DFT results

ScN in P63/mmc, +0.75% biaxial strain in the (0001) plane by DFT (LDA) (remark: doubtful: the gap is so narrow that the bands may be inverted) -> hole mass (harmonic mean over directions) 0.336 m_e
CdMnSeTe in R3m, spins ferromagnetic by DFT (PBEsol) -> hole mass (harmonic mean over directions) 0.128 m_e, largest spin moment on one atom 4.298 μB
YScInN₃ in P3m1 by DFT (LDA) (remark: doubtful) -> hole mass (harmonic mean over directions) 0.415 m_e
In3GaAl4O12 in R3, at 20 GPa by DFT (PBEsol) (remark: doubtful) -> hole mass (harmonic mean over directions) 2.851 m_e
HfGeSi₄N₈ in R3m, -3% biaxial strain in (101̄0), no Poisson relaxation by DFT (r2SCAN) -> hole mass (harmonic mean over directions) 0.709 m_e
ordered Sn₀.₅Ge₀.₅InO₃ in R3 by DFT (PBEsol) (remark: doubtful) -> hole mass (harmonic mean over directions) 1.877 m_e
ordered Al₀.₅In₀.₅GaS₃ in R3, +3% [112̄0] uniaxial strain, lateral dimensions fixed by PBE+D3 (remark: doubtful) -> hole mass (harmonic mean over directions) 0.662 m_e
Al2Ge4O11 in P-1, +1% uniaxial strain along [010], other dimensions held by rev-vdW-DF2 -> hole mass (harmonic mean over directions) 3.260 m_e, energy relative to the unstrained cell 0.398 meV/atom, uniaxial stress, positive in tension 1.290 GPa
ordered Sn₀.₅Ge₁.₅SiN₄ in Pm, ε_[100] = +1.5%, uniaxial by DFT (PBE) -> hole mass (harmonic mean over directions) 1.806 m_e, energy relative to the unstrained cell 1.173 meV/atom, uniaxial stress, positive in tension 2.264 GPa
chalcopyrite ZnSnP₂ by WC -> hole mass (harmonic mean over directions) 0.141 m_e
SnPO₃ in P2₁/c by DFT (PBE) -> hole mass (harmonic mean over directions) 1.237 m_e
ordered W₀.₅Mo₀.₅S₂ in Pmma, 3 GPa by GFN1-xTB (tight binding) -> hole mass (harmonic mean over directions) 0.731 m_e